tetragonal GaInBa (space group P4/nmm, #129) was studied in DFT-r2SCAN, where its free-carrier plasma energy without interband screening equals 2.75 eV, its minimum unscreened ħω_p over polarizations equals 0.96 eV, its lowest plasmon frequency equals 10.37 eV, its quasi-static Q_LSPR (−ε1/ε2) at 633 nm equals 0.10, its αs (opaque sample) equals 42 % and its visible light transmittance of a 10 nm film equals 17 %. MgPt2Cu (space group Cmmm) was studied in DFT-r2SCAN, where its density of states at the Fermi level equals 0.34 per eV per atom. orthorhombic CuNiZr (space group Cmcm, #63) was studied in DFT-r2SCAN, where its free-carrier plasma energy without interband screening equals 4.55 eV, its minimum unscreened ħω_p over polarizations equals 3.85 eV, its lowest plasmon frequency equals 15.26 eV, its quasi-static Q_LSPR (−ε1/ε2) at 633 nm equals 0.03, its αs (opaque sample) equals 40 % and its visible light transmittance of a 10 nm film equals 23 %. Within r2SCAN+rVV10, Sb2Te (space group Cmcm) is found to have a width of the photon-energy range with hyperbolic dispersion of 0.00 eV and an average interband ε₂ between 800 and 2500 nm of 76.